Simulation summary

Within HISS, Ti5Sn (Cmmm, no. 65) is found to have a volume of 17.7 Å³ per atom.